## Mg3Cu2Tl (P4/mmm)
TM results
remark: doubtful: the cell isn't fully relaxed
formation energy from the elements: 0.00 eV/atom

## Na₃CdH₅ (I4/mcm)
MACE-MPA-0 (machine-learned potential) results
remark: without LO-TO splitting
highest phonon wavenumber at q = 0 (without LO–TO splitting): 1531 cm⁻¹

## Mg₂Zn₃S₂Te₃ (R3m)
PET-OMat-S (machine-learned potential) results
formation energy from the elements: -0.74 eV/atom

## ScIr₂In (P4/mmm)
PBEsol results
DOS within ~0.2 eV of E_F: 0.191 states/eV per atom
average v_F: 5.711 10⁵ m/s
direction-averaged ω_p: 3.351 eV
in-plane Drude plasma frequency: 3.042 eV
Drude plasma frequency for light polarized along c: 3.896 eV
direction-averaged ρλ: 28.02 10⁻¹⁶ Ω m²